Simulation summary

Zr2V6Sb9 (P4/nmm) was studied in r²SCAN, where its states at the Fermi level per eV per atom of its element (Zr 4d) equals 0.71, its states at the Fermi level per eV per atom of its element (V 3d) equals 0.84, its states at the Fermi level per eV per atom of its element (Sb 5s) equals 0.019 and its states at the Fermi level per eV per atom of its element (Sb 5p) equals 0.23. ScCoIr (Imma) was studied in r²SCAN, where its states at the Fermi level per eV per atom of its element (Sc 3d) equals 0.35, its states at the Fermi level per eV per atom of its element (Co 3d) equals 0.79 and its states at the Fermi level per eV per atom of its element (Ir 5d) equals 0.42. Within r²SCAN, MgPtAu (Cmcm) is found to have a states at the Fermi level per eV per atom of its element (Pt 5d) of 0.30 and a states at the Fermi level per eV per atom of its element (Au 5d) of 0.078. Within r2SCAN+rVV10, Y5SnBi4 (I4/m) is found to have a states at the Fermi level per eV per atom of its element (Y 4d) of 0.23, a states at the Fermi level per eV per atom of its element (Sn 5s) of 0.003, a states at the Fermi level per eV per atom of its element (Sn 5p) of 0.83, a states at the Fermi level per eV per atom of its element (Bi 6s) of 0.002 and a states at the Fermi level per eV per atom of its element (Bi 6p) of 0.23.